Calculated properties

Mg4PdZn (100) in C2/m, #12, d_slab = 10.1 Å | PBE | surface energy: 0.70 J/m²
ZrSiC2 (11-20) in R3m, #160, d_slab = 9.9 Å | PBE (remark: doubtful: it includes the strain energy of another functional's geometry) | surface energy: 1.25 J/m²
BaAg2SnS4 (010) in I222, #23, d_slab = 10.7 Å | r²SCAN | surface energy: 0.29 J/m²
ordered GaAs0.75Sb0.25 (010) in Cm, #8, d_slab = 8.2 Å | SevenNet-l3i5 (machine-learned potential) | surface energy: 0.45 J/m²